Computed values

Calculations on Ge$_{3}$Nb$_{8}$SiTe$_{16}$ (P$\bar{1}$, No. 2) with r²SCAN+rVV10 yield a bulk modulus of 39 GPa.

With DFT (r2SCAN), we obtain for the Sr$_{3}$LaAl$_{2}$Ta$_{2}$O$_{12}$ (100) surface (Pn$\bar{3}$m, No. 224) a surface energy of 1.34 J/m².

With DFT (r2SCAN), we obtain for Ru$_{4}$GaAl$_{4}$Ge (Pmma, No. 51) a density of 7.96 g/cm³, an energy above competing phases of 16 meV/atom, a cohesive energy of 5.25 eV/atom and a states at Fermi level of 0.30 per eV per atom.

Calculations on Ti$_{9}$O$_{2}$N$_{8}$ (P$\bar{1}$, No. 2) with DFT (r2SCAN) yield a formation energy of -2.11 eV per atom.